DFT results

titanium nitride [Fm-3m], open step along [11-2] on the Ti-terminated (111) surface, (153) vicinal, unreconstructed one-layer step, 4.5 Å wide terraces, PBEsol lowest-energy edge termination at midpoint chemical potentials, least-coordinated Ti having 3 neighbours, Δn(N) = +1 per period vs. bulk and terraces by LDA on rescaled PBEsol geometries (remark: such dipoles came out smaller than the few measured ones) => dipole moment per step-edge period μ_step (positive for a work function decrease) 0.930 D